First-principles data

With PBE, we obtain for the Fe$_{3}$Co$_{2}$(0001) surface (space group R$\bar{3}$m, No. 166) (film thickness 8.2 Å) a γ$_{surf}$ of 2.57 J m-2.